Calculated properties

Mg3NF3 [Pm-3m]
functional: r2SCAN
shear modulus G: 92 GPa
tensile modulus: 220 GPa

AlSe [R3m]
functional: rev-vdW-DF2
V/N: 25.1 A^3/atom